{"formula": "a 6-atom Cu cluster on bare IrO2(110)", "case": "lowest form found, unreacted with the surface", "xc": "RPBE", "remark": "the same calculation in r2SCAN+rVV10 missed its lab check; may include a change of the surface itself; the thin slab distorts", "energy gain per atom on clustering of isolated adatoms (positive if clustering is favourable) [eV]": 0.35, "detachment energy of one atom to an isolated adatom [eV]": 0.15}
{"formula": "hydroxylated (101) face of α-cristobalite SiO₂ with 4.9 OH nm⁻² present as single silanols", "case": "band of the O-H stretch of weakly hydrogen-bonded OH bonded to Si (the lower in wavenumber of 2 such; one mode per cell) at the reacting site before the step O-H* + InMe3 → O-InMe2* + CH4, A_cell = 1.6 nm²", "xc": "rev-vdW-DF2", "remark": "not checked against measurements", "infrared intensity per cell for polarization perpendicular to the surface [km/mol]": 17}
{"formula": "Ca/Ta co-substituted Pca2₁ Hf₀.₅Zr₀.₅O₂ (Ca on 6.25% of cation sites, Ta on 12.5% of cation sites)", "case": "unstressed, one Hf₁₃Zr₁₃Ta₄Ca₂O₆₄ SQS, uniform polarization inversion, SA-type oxygen displacement across the cation planes, Pbcm structure on the path", "xc": "r2SCAN+rVV10", "volume per cation at the transition state [Å³]": 32.85, "theoretical band gap E_g (at the transition state) [eV]": 3.71}
{"formula": "water attack on cluster-modeled SiO₂ (Si(OH)₂F-OSiH₃) with Si-O bond rupture in aqueous solution", "case": "in neat water with 4 additional explicit waters, associative route", "xc": "ωB97M-V/C-PCM//B3LYP-D4", "remark": "this method missed its lab check", "Gibbs energy of activation at 25 °C taken as the largest increase from the reactants or any preceding minimum [kJ/mol]": 63.0, "log10 of the Eyring rate constant per bond (s⁻¹) in pure water at 25 °C": 1.8}
{"formula": "SiHCl₃(ads) → SiCl₃(ads) + H(ads) on TiSi₂(111) (C54 phase, Si termination, Br precoverage 8.8 nm⁻²)", "case": "lateral cell area: 1.36 nm²", "xc": "harmonic transition-state theory on optB88-vdW//rev-vdW-DF2", "remark": "the same calculation in rev-vdW-DF2 missed its lab check on clean surfaces' barriers; the surface itself rearranges; the layer has a lower arrangement that the search missed; the search may have missed a lower arrangement of the layer; may include a further rebuilding of the surface; the layer is metastable; may be too fast, as any rise to the separated fragments isn't counted", "decadic logarithm of the forward rate coefficient in s⁻¹ at 200 °C": -3.9, "decadic logarithm of the forward rate coefficient in s⁻¹ at 300 °C": -0.9, "decadic logarithm of the forward rate coefficient in s⁻¹ at 400 °C": 1.2}
{"formula": "anatase TiO₂ (I41/amd) containing 4.6×10²⁰ cm⁻³ substitutional Hf on Ti sites (1.56% site fraction)", "case": "non-SOC calculation, ordered array of neutral impurities, host at its undoped r2SCAN lattice constants", "xc": "TASK on r2SCAN geometries", "remark": "not checked against measurements", "free carriers per dopant in the host bands": 0.00}
{"formula": "a-In₂O₃", "case": "reaction In-O + H2 → In-H + H-O of one molecule with one In-O bond, one representative bond of length 2.23 Å between the attacked In (bound to 6 O) and the departing O (bound to 4 In, at 101°, 103° and 114° to the bond)", "xc": "r2SCAN on r2SCAN+rVV10 geometries", "remark": "barely checked against measurements; a learned potential made the glass; probably about 0.2 eV too low, to judge by coupled cluster on molecules; the search is unsure in glasses with a metal; reducing the cations instead may be far more favourable", "saddle-point energy (isolated molecule + pristine glass taken as zero) [eV]": 1.88}
{"formula": "elemental silicon", "case": "complex of an interstitial vanadium atom and Au on a lattice site, total magnetic moment 2 μB for q = 0 and 3 μB for q = -1", "xc": "r²SCAN", "remark": "such values missed their lab check", "Franck–Condon shift d_FC in charge state 0, from the geometry of charge state -1 [eV]": 0.06, "Huang–Rhys S of the final charge state 0 after a vertical transition at the geometry of charge state -1": 2.1, "ħω_eff, charge state q = 0, along the 0/-1 configuration coordinate [meV]": 29, "Franck–Condon shift d_FC in charge state -1, from the geometry of charge state 0 [eV]": 0.06, "Huang–Rhys S of the final charge state -1 after a vertical transition at the geometry of charge state 0": 2.0, "ħω_eff, charge state q = -1, along the 0/-1 configuration coordinate [meV]": 31}
{"formula": "interstitial H in amorphous In-Sn oxide (In:Sn = 9:1)", "xc": "DD-PBE0", "remark": "a learned potential made the glass; not checked against measurements", "standard deviation over sites of the (+1/-1) transition level (only hydride configurations counted for charge -1) [eV]": 0.18}
{"formula": "the reaction SiH3CH3* → CH3* + SiH3* on Co/Si-terminated CoSi(100) precovered with 0.6 iPr-dad per nm²", "case": "1.56 nm² cell, iPr-dad: 1,4-diisopropyl-1,4-diazabutadiene", "xc": "harmonic transition-state theory on r2SCAN+rVV10//rev-vdW-DF2", "remark": "the same calculation in rev-vdW-DF2 missed its lab check on clean surfaces' barriers; the energy of spin polarization is rev-vdW-DF2's; an adsorbed state may be short-lived; it may split as it lands; the barrier may be too high, as the path starts above the reactants' lowest state; the slab's lower magnetic state isn't used", "decadic logarithm of the forward rate coefficient in s⁻¹ at 200 °C": -2.7, "decadic logarithm of the forward rate coefficient in s⁻¹ at 300 °C": -0.2, "decadic logarithm of the forward rate coefficient in s⁻¹ at 400 °C": 1.7}
{"formula": "4H-carborundum", "sg": "P6₃mc, #186", "case": "complex of a C interstitial and a C antisite on the Si site, polytype 4H, quasicubic (k) Si lattice site, defect charge +1, total spin 1/2, point group ≈ Cs", "xc": "r2SCAN on HSE06 geometries", "total spin population on the C atoms [electrons]": 0.81, "total spin population on the Si atoms [electrons]": 0.19}
{"formula": "magnesia", "case": "complex of Mg-site Ga and O-site F, charge +1, spin 1/2, about C4v symmetry, nucleus: Mg with 1 F at 1.95 Å and 5 O at 1.99 to 2.10 Å, 4.49 Å from the atom with the most spin", "xc": "PBEsol on HSE06 geometries", "remark": "this charge is never the stable one; the isotropic part lacks core polarization", "A_iso(²⁵Mg) [MHz]": -3.73, "axial component b of the ²⁵Mg hyperfine tensor (A_∥ = A_iso + 2b) [MHz]": -0.19}
{"formula": "N₂H₄* → 2 NH₂* on Cp-precovered Ir(211) (1.6 Cp/nm²)", "case": "periodic surface cell of 1.82 square nanometres", "xc": "harmonic transition-state theory on r2SCAN+rVV10//rev-vdW-DF2", "remark": "the same calculation in rev-vdW-DF2 missed its lab check on clean surfaces' barriers; any barrier to entering the layer is left out", "log10 of the reactive sticking coefficient at 300 °C, neglecting site blocking by the layer": 0.0}
{"formula": "non-crystalline In-Zn oxide of metal composition In:Zn = 2:1", "case": "In atom (bonded to 6 O at 2.07 to 2.27 Å), melt-quench model no. 5, without defects", "xc": "r2SCAN with semicore states", "remark": "such values missed their lab check, which had only other elements; a learned potential made the glass", "quadrupole coupling constant C_Q of ¹¹⁵In [MHz]": -232}
{"formula": "wurtzite GaN", "sg": "P63mc", "case": "Be on Ga's site next to a vacancy of N, charge 0, C3v symmetry", "xc": "PBEsol at r2SCAN's lattice", "average distance between the defect Be atom and 3 neighboring N atoms [angstrom]": 1.713}
{"formula": "SiH2Cl2 adsorbed on Si-terminated CoSi2(111) precovered with 3.4 (EtCp) per nm²", "case": "1.49 nm² cell", "xc": "rev-vdW-DF2", "remark": "the layer has a lower arrangement that the search missed", "Bader charge on the adsorbate (net) [e]": -0.01, "work function change upon adsorption, ΔΦ [eV]": 0.30, "highest unscaled harmonic adsorbate frequency ω_max [cm⁻¹]": 2246}